MoC/2.2 nm HfO2/1 nm SiO2 (cap plane: 2 Y, contact plane: 2 Hf + 2 Ta)
functional: VASP (PBE)
threshold voltage (Vt): 0.00524 V
log10 of the gate leakage J_leak: -6.04 A/cm²
effective work function: 4.23 eV